First-principles data

open-framework Si (Si24), substitutional Ag (Ag_Si) (site 2 of 3), substitution level 1/36 by DFT (PBEsol) (remark: doubtful) -> net spin magnetic moment per cell 0.335 Bohr magnetons, maximum atom-resolved spin moment 0.033 Bohr magnetons
Ga3In2P4Sb (P1, no. 1), neutral In vacancy (V_In) (site 1 of 2), supercell of 30 atoms by AM05 (remark: doubtful) -> net spin magnetic moment per cell 0.997 Bohr magnetons
O2Sr (Cmcm, no. 63), K replacing Sr (K_Sr), substitution level 1/12 by HLE17 -> net spin magnetic moment per cell 1.007 Bohr magnetons, maximum atom-resolved spin moment 0.220 Bohr magnetons
HfS6Se2Sn3 (P3m1, no. 156), neutral interstitial Sn (Sn_i), supercell of 36 atoms by vdW-DF2 (remark: doubtful) -> net spin magnetic moment per cell 0.000 Bohr magnetons
Nb2Sb12Te21 (R-3), far pair by rVV10 -> net spin magnetic moment per cell 4 Bohr magnetons, maximum atom-resolved spin moment 1.349 Bohr magnetons, energy change ΔE on forming the pair from isolated defects -0.109 eV
HfMgO3 (R-3, no. 148), neutral Mg vacancy (V_Mg), supercell of 70 atoms by PBEsol+SOC -> net spin magnetic moment per cell 1.991 Bohr magnetons, maximum atom-resolved spin moment 0.271 Bohr magnetons, largest absolute orbital contribution to an atom's magnetic moment 0.003 Bohr magnetons
ZrF4 (I41/amd), Ta substituting for Zr, 1 in 8 by AM05 -> net spin magnetic moment per cell 1 Bohr magnetons, maximum atom-resolved spin moment 0.738 Bohr magnetons
CrO5P, Si replacing P (Si_P) in a sheet, substitution level 1/4 by PBEsol+SOC -> net spin magnetic moment per cell 3 Bohr magnetons, maximum atom-resolved spin moment 0.755 Bohr magnetons, largest absolute orbital contribution to an atom's magnetic moment 0.019 Bohr magnetons
CrS3Sc (R-3, no. 148), Lu replacing Sc (Lu_Sc), substitution level 1/6 by v2-sregTM -> net spin magnetic moment per cell 17.98 Bohr magnetons, maximum atom-resolved spin moment 2.868 Bohr magnetons
MoSSe3W (P-6m2, no. 187), Nb replacing Mo (Nb_Mo), substitution level 1/6 by HSE06 hybrid DFT (remark: doubtful) -> net spin magnetic moment per cell 0.500 Bohr magnetons, maximum atom-resolved spin moment 0.164 Bohr magnetons
anatase TiO2 (I41/amd), K substituting for Ti, 1 in 10 by r2SCAN meta-GGA -> net spin magnetic moment per cell 3 Bohr magnetons, maximum atom-resolved spin moment 0.749 Bohr magnetons
α-SrSiO3 (C2/c), Br substituting for O (site 4 of 5), 1 in 18 by DFT-LDA -> net spin magnetic moment per cell 0.998 Bohr magnetons, maximum atom-resolved spin moment 0.220 Bohr magnetons